DFT results

compound  space group  method  phonon energy at which the cumulative resistivity at 77 K reaches 50% of its total [meV]
anticotunnite magnesium silicide  -  r²SCAN  14
orthorhombic Ge4 La3 Pd4  No. 71  r²SCAN  8.6
cubic Ba3 Bi1 O1  No. 221  PBEsol + spin-orbit coupling  8.1
cubic Ir7 Sc4 Si6  No. 229  PBEsol + spin-orbit coupling  16
hexagonal Ba1 In9 Ir2  No. 191  r²SCAN  7.4
Pd2Ga3  P-3m1  r²SCAN  11
Li3Pb  Fm-3m  r²SCAN  6.2
Zr5SiSb3  P63/mcm  r²SCAN  15
hexagonal Au5 Sr1  No. 191  r²SCAN  5.2
tetragonal P2 Ru2 Y1  No. 139  r²SCAN  16
tetragonal Cu1 Ge4 Pd3 Sr2  No. 115  r²SCAN  7.6
cubic Ca6 Ir1 Sr2  No. 225  PBEsol + spin-orbit coupling  7.0
L12 NbRh₃  -  r²SCAN  20
LaYPd4Sn2  P-6m2  r²SCAN  9.4
orthorhombic S1 Ti2  No. 58  GGA-PBEsol  22
orthorhombic Al1 Cu4 Y1  No. 65  r²SCAN  13